First-principles data

Q: What does DFT-r2SCAN give for the 60 In atoms in amorphous In-Zn oxide (In:Zn = 5:1) (defect-free, quenched sample 5) (remark: not checked against measurements; a learned potential made the glass)?
A: The In 1s XPS binding energy shift from the all-In average (initial-state approximation, mean of the 26 sites coordinated to 5 O) is 0.02 eV and the In 1s XPS binding energy shift from the all-In average (initial-state approximation, mean of the 32 sites coordinated to 6 O) is -0.05 eV.